Simulation summary

α-quartz SiO₂ [P3₂21, #154], As–N complex (AsSi–NO), charge +1, spin 1/2, about C1 symmetry, nucleus: O with 2 Si at 1.60 to 1.62 Å, 2.67 Å from the atom with the most spin
functional: DD-PBE0 on HSE06 geometries
isotropic ¹⁷O hyperfine coupling a: -4.02 MHz
axial ¹⁷O hyperfine coupling b (A∥ = a + 2b): -6.33 MHz
quadrupole coupling eQVzz/h of ¹⁷O: -5.49 MHz
net spin on the atom (in its Voronoi cell): 0.032 electrons